Simulation summary

Q: What does r²SCAN give for La₂Au₅Al₈Si₂ in Cmmm?
A: The EFG asymmetry parameter η at the La site is 0.02.

Task: estimate the r²SCAN result for Ta₂VPt in Ama2.
Answer: EFG asymmetry parameter η at the V site 0.10, electric field gradient Vzz at Pt -4.50 ×10²¹ V/m² and EFG asymmetry parameter η at the Pt site 0.42

Task: estimate the r²SCAN+rVV10 result for the 119Sn Mössbauer spectrum of SnGe₂Te₃ in Immm.
Answer: EFG asymmetry parameter η at the Sn site 0.07

Q: What does r²SCAN+rVV10 give for KHgRuCl6 in P312?
A: The EFG asymmetry parameter η at the Cl site is 0.98.

Q: What does r²SCAN give for Ca₂Au₆GeSi in Pmmn?
A: The EFG asymmetry parameter η at the Ge site is 0.04.

Q: What does r²SCAN give for LaPtAg in Pnma?
A: The EFG asymmetry parameter η at the Ag site is 0.13.

Task: estimate the r²SCAN+U result for MnRh2IrO8 in Cmmm.
Answer: EFG asymmetry parameter η at the Mn site 0.76 and EFG asymmetry parameter η at the Rh site 0.31